SnHfGe2 [No. 160] was studied in DFT-r2SCAN (remark: doubtful: the average over energy may be far from the value at the Fermi level itself, and can even change the other way), where its N(E) within ~0.4 eV of EF equals 0.152 states/eV per atom.
Within DFT-PBE, In substituting for Sn (site 1 of 3) in Sn3Si5 [R3m] (1 in 12) is found to have a N(E) within ~0.4 eV of EF of 0.113 states/eV per atom.
Within LAK, Sb_Ta in TaMoSe4 [No. 187] (1/4 substitution) is found to have a N(E) within ~0.4 eV of EF of 0.201 states/eV per atom.
Within WC, Pt substituting for Au in purple plague (Al2Au) [Fm-3m] (1 in 8) is found to have a N(E) within ~0.4 eV of EF of 0.316 states/eV per atom.
Within DFT (LDA), In_Si in Li4Rh2HgSi [No. 160] (1/4 substitution) is found to have a N(E) within ~0.4 eV of EF of 0.365 states/eV per atom.
Sb_Sn (site 1 of 2) in Sn2WMoS8 [No. 25] (1/4 substitution) was studied in r2SCAN+SOC, where its N(E) within ~0.4 eV of EF equals 0.295 states/eV per atom.
Al_Si (next to 5 Co, 3 Ni, 2 Si and 2 Ti) in TiCo2NiSi2 [No. 26] (Al doping level: 12.5%) was studied in DFT-PBE, where its N(E) within ~0.4 eV of EF equals 0.678 states/eV per atom.
BaSrPt2As2 [No. 164] was studied in DFT (LDA) (remark: doubtful), where its N(E) within ~0.4 eV of EF equals 0.511 states/eV per atom.
Within optB86b-vdW, B3N2P [No. 156] is found to have a N(E) within ~0.4 eV of EF of 0.029 states/eV per atom.
Bi_Si (site 2 of 4) in Zr4RuPt3Si4 [No. 6] (1/8 substitution) was studied in DFT-PBE, where its N(E) within ~0.4 eV of EF equals 0.480 states/eV per atom.
Within r2SCAN+rVV10, Sn4Pt4S4SbSe11 [No. 156] is found to have a N(E) within ~0.4 eV of EF of 0.239 states/eV per atom.
Neutral Va_Ge in GeSi2C2Sn [No. 156] (24-atom host supercell) was studied in rVV10, where its N(E) within ~0.4 eV of EF equals 0.171 states/eV per atom.
Au substituting for Cu (site 2 of 4) in Pd2Cu3 [P4/mmm] (16.7% Au) was studied in DFT (LDA) (remark: doubtful), where its N(E) within ~0.4 eV of EF equals 0.481 states/eV per atom.
Cu_Ni (next to 7 Fe and 5 Ni) in NiFe [No. 69] (Cu doping level: 6.25%) was studied in DFT-PBEsol, where its N(E) within ~0.4 eV of EF equals 0.966 states/eV per atom, its spin polarization around the Fermi energy equals -32.40 %, its total spin moment ms of the cell equals 49.43 μ_B and its largest local spin magnetic moment μ_spin equals 2.591 μ_B.
Y_Ba in Ba3N [No. 193] (1/18 substitution) was studied in DFT-PBEsol, where its N(E) within ~0.4 eV of EF equals 0.930 states/eV per atom.
Y_Ba in ThCr2Si2-type BaPd2As2 [No. 139] (1/5 substitution) was studied in DFT-r2SCAN, where its N(E) within ~0.4 eV of EF equals 0.412 states/eV per atom.